Calculated properties

- Li2RhGa intermetallic (space group F-43m, #216), -3% biaxial strain in the (001) plane: DFT (PBEsol) mass density 6.090 g/cm3, mean nearest-neighbor separation 2.550 angstrom, minimum first-shell coordination distance d_min of Li 2.550 angstrom, longest Li bond length in the first coordination shell 2.550 angstrom, out-of-plane strain ε_⊥ for the (001) orientation 4.497 %
- Cs3Bi intermetallic (space group Fm-3m, #225): DFT (PBEsol) mass density 5.193 g/cm3, mean nearest-neighbor separation 3.981 angstrom, lattice constant a 9.195 angstrom, average of the 8 shortest interatomic distances from the Cs site 3.981 angstrom; vs measured: density 4.92 g/cm³ (β), a = 9.31 Å (BiF3 type)
- Hf3Zr2N5 (hafnium zirconium nitride) (space group Immm, #71): DFT (PBE) mass density 11.02 g/cm3, mean nearest-neighbor separation 2.270 angstrom, lattice constant a 3.223 angstrom, length of lattice vector b 4.561 angstrom, c 16.16 angstrom, average of the 6 shortest interatomic distances from the Zr site 2.293 angstrom
- Ge2Pb5C5 (space group P3m1, #156), at 1 GPa: DFT (r2SCAN) mass density 9.039 g/cm3, mean nearest-neighbor separation 2.155 angstrom, mean first-shell distance at the Pb site 2.332 angstrom
- Mg2Sn2HfO8 (magnesium tin hafnium oxide) (space group C2/m, #12): DFT (PBE) mass density 5.834 g/cm3, mean nearest-neighbor separation 2.049 angstrom, lattice constant a 11.56 angstrom, length of lattice vector b 3.228 angstrom, c 10.35 angstrom, angle between the a and c axes of the conventional cell 119.1 degrees
- Ni3Cu3In2 intermetallic (space group Pmm2, #25): DFT (r2SCAN) mass density 9.383 g/cm3, mean nearest-neighbor separation 2.547 angstrom, lattice constant a 4.253 angstrom, length of lattice vector b 5.319 angstrom, c 4.666 angstrom, average of the 12 shortest interatomic distances from the In site 2.677 angstrom
- Hf2GeSiO8 (space group I-4m2): DFT (PBEsol) mass density 7.175 g/cm3, mean nearest-neighbor separation 1.771 angstrom, lattice constant a 6.654 angstrom, c 6.124 angstrom, average of the 4 shortest interatomic distances from the Ge site 1.754 angstrom
- zinc-blende TaC: DFT (PBEsol) mass density 11.65 g/cm3, mean nearest-neighbor separation 2.075 angstrom, lattice constant a 4.791 angstrom, average of the 4 shortest interatomic distances from the Ta site 2.075 angstrom; vs measured: TaC (cubic, Fm-3m): density 14.4 g/cm³ (theoretical)
- GaAlAs2 (space group P3m1): DFT (PBE) mass density 4.327 g/cm3, mean nearest-neighbor separation 2.483 angstrom, lattice constant a 4.050 angstrom, c 26.65 angstrom, average of the 4 shortest interatomic distances from the As site 2.486 angstrom
- Hf2GeO6 (space group P-3m1): DFT (PBEsol) mass density 9.516 g/cm3, mean nearest-neighbor separation 2.101 angstrom, lattice constant a 3.516 angstrom, c 8.568 angstrom, average of the 8 shortest interatomic distances from the Ge site 2.092 angstrom
- 2H-WTe2: rev-vdW-DF2 (remark: doubtful) mass density 9.541 g/cm3; vs measured: WTe2 (Pmn21): density 9.43 g/cm³
- MoTeBr (space group F-43m, #216): DFT (PBE) mass density 6.525 g/cm3, mean nearest-neighbor separation 2.715 angstrom, lattice constant a 10.73 angstrom, average of the 3 shortest interatomic distances from the Te site 2.630 angstrom
- HgPb intermetallic (space group R-3m, #166): DFT (PBE) mass density 11.72 g/cm3, mean nearest-neighbor separation 3.346 angstrom, lattice constant a 3.552 angstrom, c 15.87 angstrom, average of the 12 shortest interatomic distances from the Pb site 3.449 angstrom
- LuScAl2O6 (lutetium scandium aluminum oxide) (space group I-42m, #121): DFT (PBEsol) mass density 6.434 g/cm3, mean nearest-neighbor separation 1.927 angstrom, lattice constant a 5.128 angstrom, c 7.261 angstrom
- hexagonal close-packed Rh: DFT (PBEsol) (remark: doubtful) mass density 12.62 g/cm3, mean nearest-neighbor separation 2.663 angstrom; vs measured: Rh (fcc, Fm-3m): density 12.4 g/cm³ (293 K)
- Sn6SSe3Te2 (space group P3m1): DFT (PBEsol) mass density 6.265 g/cm3, mean nearest-neighbor separation 2.990 angstrom, lattice constant a 4.266 angstrom, c 20.79 angstrom, mean first-shell distance at the Sn site 3.016 angstrom
- Ba2SrSn3O9 (barium strontium tin oxide) (space group P-3m1, #164): DFT (PBE) mass density 6.616 g/cm3, mean nearest-neighbor separation 2.249 angstrom, lattice constant a 5.890 angstrom, c 7.205 angstrom, average of the 3 shortest interatomic distances from the Sn site 2.080 angstrom
- Ge2ZrHfO6 (space group Pmm2): DFT (PBEsol) mass density 6.203 g/cm3, mean nearest-neighbor separation 2.045 angstrom, lattice constant a 3.992 angstrom, length of lattice vector b 7.986 angstrom, c 4.291 angstrom, mean first-shell distance at the Hf site 1.914 angstrom
- Pd3In2Bi2 intermetallic (space group C2/m, #12): DFT (r2SCAN) mass density 10.38 g/cm3, mean nearest-neighbor separation 2.786 angstrom, lattice constant a 12.97 angstrom, length of lattice vector b 4.421 angstrom, c 5.627 angstrom, angle between the a and c axes of the conventional cell 106.5 degrees
- AuSn2 (space group Fm-3m): DFT (PBEsol) mass density 9.689 g/cm3, mean nearest-neighbor separation 2.892 angstrom, lattice constant a 6.678 angstrom, average of the 8 shortest interatomic distances from the Au site 2.892 angstrom; vs measured: AuSn2 (ε, orthorhombic, Pbca): density 10.07 g/cm³
- CSiO4 (space group P-6m2, #187): DFT (LDA) mass density 2.201 g/cm3, mean nearest-neighbor separation 1.413 angstrom, lattice constant a 4.805 angstrom, c 7.854 angstrom, average of the 4 shortest interatomic distances from the C site 1.355 angstrom
- Sn3Hf3N8 (tin hafnium nitride) (space group Imm2, #44): DFT (PBEsol) mass density 9.051 g/cm3, mean nearest-neighbor separation 2.103 angstrom, lattice constant a 6.360 angstrom, length of lattice vector b 6.385 angstrom, c 9.068 angstrom, mean first-shell distance at the Hf site 2.151 angstrom
- Ca3Ag3PBi2 (space group P-6, #174): DFT (PBEsol) mass density 7.096 g/cm3, mean nearest-neighbor separation 2.826 angstrom, lattice constant a 7.379 angstrom, c 4.431 angstrom, average of the 9 shortest interatomic distances from the Bi site 3.062 angstrom
- MgZnTe2 (magnesium zinc telluride) (space group Cmmm, #65): DFT (PBE) mass density 4.272 g/cm3, mean nearest-neighbor separation 2.709 angstrom, lattice constant a 10.79 angstrom, length of lattice vector b 11.06 angstrom, c 4.492 angstrom, average of the 4 shortest interatomic distances from the Te site 2.750 angstrom